{"compound": "Ga2LaYO6", "space_group": "R32", "method": "PBE", "remark": "doubtful: the cell and its end members may not have kept one structure", "E_mix (ref. GaLaO3 and GaYO3, both R-3c) [meV atom⁻¹]": 9.272}